Crystal, System, Theory, Remark, Result
GaF3(01-12) at its fivefold site, "ligand transfer F* + B(CH3)3 → CH3* + BF(CH3)2, which hands CH3 to a top Ga atom (originally bonded to 5 F), 2.01 nm² cell", transition-state theory on r2SCAN+rVV10, this method missed its lab check on barriers; a lower path may exist; the products lie above the transition state, "log10 of the surface reaction rate constant in s⁻¹ at 150 °C, from the adsorbed state 9.9; log10 of the surface reaction rate constant in s⁻¹ at 250 °C, from the adsorbed state 10.4; log10 of the surface reaction rate constant in s⁻¹ at 350 °C, from the adsorbed state 10.8"
reaction 3 WOF4(g) + 3/2 (CH3)2NNH2(g) → W(s) + 2 WF6(g) + 3 CO(g) + 6 H2(g) + 3/2 N2(g), -, optB88-vdW//rev-vdW-DF2, "this method missed its lab check, putting depositions too far uphill", "reaction energy from total electronic energies 6.21 eV; free energy of reaction, ΔGr, at 200 °C and a partial pressure of 1 bar for each gas -0.14 eV; free energy of reaction, ΔGr, at 300 °C and a partial pressure of 1 bar for each gas -1.16 eV; free energy of reaction, ΔGr, at 400 °C and a partial pressure of 1 bar for each gas -2.20 eV"